trigonal hafnium sulfide Hf2S(11-20) slab in P-3m1, trigonal, 6.8 Å film / r²SCAN+SOC (remark: doubtful: it includes the strain energy of another functional's geometry) / γ_surf: 1.88 J/m^2